r2SCAN gives HfZrO4 (Pc) (polar orthorhombic phase, Hf and Zr in alternate (001) planes) a phonon band maximum for the 144-site supercell without the non-analytical correction (NAC) of 784 cm^-1. r2SCAN gives beta-Si3N4 a phonon band maximum for the 168-site supercell without the non-analytical correction (NAC) of 1121 cm^-1. r2SCAN gives beta-Ga2O3 (C2/m) a phonon band maximum for the 170-site supercell without the non-analytical correction (NAC) of 809 cm^-1. r2SCAN predicts that 2H-WSe2 (P63/mmc) (2H polytype, at the measured lattice) has a phonon band maximum for the 120-site supercell without the non-analytical correction (NAC) of 313 cm^-1.